DFT results

## tetragonal Co2PtNi (I4/mmm), neutral missing platinum atom (VPt), 36-atom cell
r2SCAN meta-GGA results
mean outward relaxation of the nearest neighbours around the defect: -0.067 Å
max. displacement of host atoms: 0.079 Å

## monoclinic Ti2CrMnO8 (Cm)
GGA-PBEsol results
net spin moment: 0.4 μB per atom

## orthorhombic FePd3Cu(001) surface (Cmcm), 5.8 Å film
PBEsol+DMFT results
theoretical band gap: 0.0 eV

## alpha-gallium(II) bromide(001) surface, 15.0 Å film
HSEsol results
VBM depth below vacuum: 7.3 eV